DFT results

formula & case & theory & remark & result \\
\hline
reaction Rh(C2H4)2(Cp)* + O* → Rh(cyclo[CCHCHCHCH])(C2H4)2* + OH* on Rh(100) & - & harmonic transition-state theory on rev-vdW-DF2 & this method missed its lab check on barriers; an adsorbate's ring lies on the surface, and has nearly left its metal & log₁₀(k$_1$/s⁻¹), forward step, per site with θ = 1 for each adsorbed reactant, T = 200 °C 2.0; log₁₀(k$_1$/s⁻¹), forward step, per site with θ = 1 for each adsorbed reactant, T = 300 °C 3.8; log₁₀(k$_1$/s⁻¹), forward step, per site with θ = 1 for each adsorbed reactant, T = 400 °C 5.0; lg(k$_{rev}$/s⁻¹) at 300 °C, site-normalised, unit coverages -1.6 \\
the reaction CH3CH2OH* → CH3CHOH* + H* on Ru(0001) precovered with 2.9 CH2CHCH2 per nm² & 1.02 nm² cell & harmonic transition-state theory on RPBE//rev-vdW-DF2 & the reactant is unbound in this method, so this means little & log10 k$_{fwd}$ (s⁻¹) at 200 °C 1.0; log10 k$_{fwd}$ (s⁻¹) at 300 °C 2.9; log10 k$_{fwd}$ (s⁻¹) at 400 °C 4.3 \\